compound	space group	functional	remark	K_0 [GPa]
intermetallic Ni3Cu2Al3	P-1	PET-OMat-S (machine-learned potential)	-	149
ScSbS2	C2/c	PET-OMAD-S (machine-learned potential)	-	61
SrFeRhP2 (strontium iron rhodium phosphide)	I-4m2	HSE06	-	98
Cu2ZnGeTeSe3	Cm	PET-MAD-S 1.6 (machine-learned potential)	-	60
BaRh2Sb (barium rhodium antimonide)	R-3m	PBEsol	-	69
Hf2Zr2C	C2/m	r2SCAN	-	120
intermetallic CoNiCu	P4mm	MACE-MPA-0 (machine-learned potential)	-	183
Ca4ZrPd5	P4/mmm	PBEsol	-	73
Zr4IrPt3Ga2Al2	Imm2	PET-OMAD-S (machine-learned potential)	-	139
PtSiS	Pca21	PBEsol	-	166
Rb2CaZn2Se3S	Cm	r2SCAN	-	28
intermetallic MgYScPd3	I4/mmm	MACE-MPA-0 (machine-learned potential)	-	89
intermetallic TaW6	R-3	PBEsol	-	308
Mo2WNi3P3 (molybdenum tungsten nickel phosphide)	Amm2	MACE-MPA-0 (machine-learned potential)	-	298
NaCuZnSnS4	I-4	PBEsol	-	58
rock-salt uranium monobismuthide	-	r2SCAN	doubtful	52